Computed values

| compound | space group | case | method | result |
|---|---|---|---|---|
| BaRh2Mg3 | P6/mmm, no. 191 | - | MVS | density of states within about 0.2 eV of the Fermi level 0.379 states/eV per atom |
| TiOsGa2 | F-43m, no. 216 | - | BEEF-vdW | density of states within about 0.2 eV of the Fermi level 0.203 states/eV per atom; mean Fermi velocity 2.695 10⁵ m/s |
| Ta4CoSi | I422, no. 97 | ε_[110] = -0.8%, uniaxial | r2SCAN | density of states within about 0.2 eV of the Fermi level 0.842 states/eV per atom; energy relative to the unstrained cell 0.954 meV/atom; uniaxial stress, positive in tension -2.568 GPa |
| Mg2Nb2Ti | I4/mmm, no. 139 | - | PBEsol | density of states within about 0.2 eV of the Fermi level 0.958 states/eV per atom |